Simulation summary

At the transition-state theory on r2SCAN+rVV10 level, the reaction Si-CH3 + HBr → Si-Br + CH4 of one molecule with one Si-CH3 bond in Si$_{27}$C$_{18}$O$_{45}$H$_{54}$ model of porous organosilicate glass (SiCOH) with two methyls for every three silicon atoms (at one 1.84 Å bond picked for a low transition state, with the attacked Si bonded to 3 O and 1 C, and the leaving C to 3 H and 1 Si at angles of 111°, 111° and 112° to the bond) (remark: not checked against measurements; the glass is a bond-switching model; may be several orders of magnitude too high; no tunnelling or back reaction) shows a log10 of the rate constant in s⁻¹ (once the molecule is beside the bond, 25 °C) of -16.5 and a log10 of the rate per bond in s⁻¹ (in equilibrium with the gas at 1 bar, 25 °C) of -17.1.

According to transition-state theory on r2SCAN+rVV10, the reaction Si-O + H2 → Si-H + H-O of one molecule with one Si-O bond in amorphous MgSiO3 (at one 1.56 Å bond picked for a low transition state, with the attacked Si bonded to 4 O, and the leaving O to 1 Si and 1 Mg at an angle of 144° to the bond) (remark: not checked against measurements; a learned potential made the glass; may be several orders of magnitude too high; the search is unsure in glasses with a metal; includes the molecule's move from another atom, where it may react more easily; the attacked bond doesn't fully break; no tunnelling or back reaction) has a log10 of the rate constant in s⁻¹ (once the molecule is beside the bond, 25 °C) of -17.2.

According to transition-state theory on r2SCAN+rVV10, the reaction Na-O + H2 → Na-H + H-O of one molecule with one Na-O bond in Na$_2$Si$_2$O$_5$ in non-crystalline form (at one 2.23 Å bond picked as typical, with the attacked Na bonded to 5 O, and the leaving O to 1 Si and 3 Na at angles of 97°, 97° and 134° to the bond) (remark: not checked against measurements; a learned potential made the glass; other bonds change too; may be several orders of magnitude too high; the search is unsure in glasses with a metal; the attacked bond doesn't fully break; no tunnelling or back reaction) has a log10 of the rate constant in s⁻¹ (once the molecule is beside the bond, 25 °C) of -20.8 and a log10 of the rate per bond in s⁻¹ (in equilibrium with the gas at 1 bar, 25 °C) of -25.1.

According to transition-state theory on r2SCAN+rVV10, the reaction Si-H + H2S → Si-SH + H2 of one molecule with one Si-H bond in amorphous hydrogenated silicon with 10 at.% hydrogen content (simulated as H$_{12}$Si$_{108}$) (at one 1.5 Å bond picked as typical, with the attacked Si bonded to 1 H and 3 Si, and the leaving H to 1 Si) (remark: not checked against measurements; a learned potential made the glass; other bonds change too; may be several orders of magnitude too high; includes the molecule's move from another atom, where it may react more easily; no tunnelling or back reaction) has a log10 of the rate constant in s⁻¹ (once the molecule is beside the bond, 25 °C) of -23.7.